DFT results

Q: What does harmonic transition-state theory on r2SCAN+rVV10//rev-vdW-DF2 give for the reaction CHCHCHCHCHO* → CHCHCCHCHO* + H* on Ru(0001) (remark: the same calculation in rev-vdW-DF2 missed its lab check on barriers)?
A: The log10(k_1/s⁻¹), forward step, T = 200 °C is 12.3, the log10(k_1/s⁻¹), forward step, T = 300 °C is 12.5, the log10(k_1/s⁻¹), forward step, T = 400 °C is 12.6 and the log10 of the backward rate constant in site⁻¹ s⁻¹ at 300 °C and unit coverages is 8.2.

Task: estimate the harmonic transition-state theory on rev-vdW-DF2 result for HCOOH(a) → CHOH(a) + O(a) on the Mo(110) surface with a preadsorbed fluorine density of 10.7 atoms/nm² (1.12 nm² cell) (remark: this method missed its lab check on clean surfaces' barriers; the layer rearranges into a higher form than its reference, and a lower one may exist; the layer has a lower arrangement that the search missed; the barrier may be far too high, as the top wasn't joined to the reactant; no saddle, as the path falls straight to the products).
Answer: log10(k_1/s⁻¹), forward step, T = 200 °C 8.1, log10(k_1/s⁻¹), forward step, T = 300 °C 8.9, log10(k_1/s⁻¹), forward step, T = 400 °C 9.5 and log10 of the backward rate constant in site⁻¹ s⁻¹ at 300 °C and unit coverages -1.1

Task: estimate the harmonic transition-state theory on r2SCAN+rVV10//rev-vdW-DF2 result for the formation of Rh* and CO* from Rh(CO)* on Rh(111) precovered with 7.9 × 10¹⁴ O atoms/cm² (1.01 nm² cell) (remark: the same calculation in rev-vdW-DF2 missed its lab check on clean surfaces' barriers; the layer rearranges into a higher form than its reference, and a lower one may exist; the search may have missed a lower arrangement of the layer; the slab's lower magnetic state isn't used).
Answer: log10(k_1/s⁻¹), forward step, T = 200 °C 6.4, log10(k_1/s⁻¹), forward step, T = 300 °C 7.5, log10(k_1/s⁻¹), forward step, T = 400 °C 8.3 and log10 of the backward rate constant in site⁻¹ s⁻¹ at 300 °C and unit coverages 6.4

Q: What does harmonic transition-state theory on r2SCAN+rVV10//rev-vdW-DF2 give for the reaction cyclo[CH2CHCHCHCHCH]* → C6H6* + H* on Ir(211) (remark: the same calculation in rev-vdW-DF2 missed its lab check on barriers)?
A: The log10(k_1/s⁻¹), forward step, T = 200 °C is 7.8, the log10(k_1/s⁻¹), forward step, T = 300 °C is 8.9, the log10(k_1/s⁻¹), forward step, T = 400 °C is 9.7 and the log10 of the backward rate constant in site⁻¹ s⁻¹ at 300 °C and unit coverages is 2.4.